## hydroxylated monoclinic HfO2(-111), with 2.3 terminal OH, 2.3 bridging OH and 2.3 H2O per nm², C atom (in C2H5Zn; bonded to 3 H and C) of the adsorbed product of the step O-H* + ZnEt2 → O-ZnEt* + C2H6, coverage 0.76 per nm²
HSE06 ΔSCF on r2SCAN+rVV10 geometries results
remark: not checked against measurements; the product may have lower forms
core-level C 1s binding-energy shift (relative to C bonded to 3 H and C in gaseous ZnEt2): -0.89 eV